Calculated properties

1. Pb2SSe (R-3m), (11-20) surface, 4.3 Å film: DFT-PBE ionization energy 4.82 eV
2. VNb<sub>2</sub>N<sub>3</sub> (P-6m2, #187), neutral v<sub>N</sub> center (next to 3 Nb and 3 V), periodic cell with 24 atoms: DFT-PBE density of states N(E) averaged over approximately E<sub>F</sub> ± 0.4 eV 0.397 states/eV per atom, spin polarisation in the vicinity of the Fermi level 10.00 %, M<sub>tot</sub> per cell 0.845 μB, largest atomic spin magnetic moment 0.254 μB
3. C54 titanium digermanide: DFT-PBEsol density of states N(E) averaged over approximately E<sub>F</sub> ± 0.2 eV 0.362 states/eV per atom
4. ordered MgSe<sub>0.25</sub>Te<sub>0.75</sub> (P-4m2, #115), P<sub>Se</sub> center, 1/4 substitution: PBEsol+D3(BJ) ΔE<sub>sub</sub> 2.85 eV